First-principles data

compound  system  method  remark  result
Ru(0001), with a quarter layer of O in hcp hollows (2×2)  surface Ru atom (bonded to 9 Ru, and to S of the adsorbate; 1.2 Å below the adsorbate-free surface's top heavy atom) beside intact adsorbed thiophene, coverage 0.99 per nm²  PBEsol ΔSCF on r2SCAN+rVV10 geometries  its lab check passed, but had no case like this; partly dissociated, with a bond stretched by over 18%; a bond of the surface opens  Ru 3d5/2 binding energy (referenced to the Fermi level, calibrated to one measured line) 279.87 eV; ΔBE(Ru 3d5/2) vs. the substrate peak -0.13 eV
bare RuAl(110)  surface Ru atom (bonded to 6 Al and 4 Ru, and to Cl of the adsorbate; 0.1 Å above the adsorbate-free surface's top heavy atom; one of 4 alike) beside intact adsorbed Si2Cl6, coverage 1.00 per nm²  RPBE ΔSCF on r2SCAN+rVV10 geometries  its lab check passed, but had no case like this; its calibration, in a metal, may not carry over; at best metastable, as a reacted form is lower  Ru 3d5/2 binding energy (referenced to the Fermi level, calibrated to one measured line) 278.72 eV